Within r²SCAN, rhombohedral BaTiO₃ is found to have a magnetization M of 0.00 μB per atom.

Within r2SCAN+rVV10, ScPdSb (space group No. 129) is found to have a magnetization M of 0.00 μB per atom.

Within r²SCAN, Li₃AlN₂ (space group No. 206) is found to have a magnetization M of 0.00 μB per atom.

LaNi2As2 (space group I4/mmm) was studied in r²SCAN, where its magnetization M equals 0.00 μB per atom.

Ta2SeS2 (space group R3m) was studied in r2SCAN+rVV10, where its magnetization M equals 0.00 μB per atom.

Li₃NbO₄ (space group No. 13) was studied in r2SCAN+rVV10, where its magnetization M equals 0.00 μB per atom.

CsCaSb (space group No. 129) was studied in r2SCAN+rVV10, where its magnetization M equals 0.00 μB per atom.

Within GGA-PBE, BaYPb (space group No. 139) is found to have a magnetization M of 0.00 μB per atom.

Within r²SCAN, YOBr (space group No. 59) is found to have a magnetization M of 0.00 μB per atom.

Within r²SCAN, NaBi₃O₄Br₂ (space group No. 38) is found to have a magnetization M of 0.00 μB per atom.

Y2MgOs (space group Fm-3m) was studied in r2SCAN+rVV10, where its magnetization M equals 0.00 μB per atom.

Within r²SCAN, BeGa₂I₄ (space group No. 4) is found to have a magnetization M of 0.00 μB per atom.